Calculated properties

When C3F6 [#2] is calculated with rVV10, the theoretical smallest direct gap is 4.871 eV. When NiMnSeS [#25] (uniaxial [010] strain of +2%, laterally clamped) is calculated with HSE, the N(E) within ~0.2 eV of EF is 0.244 states/eV per atom and the average Fermi velocity is 6.918 10⁵ m/s.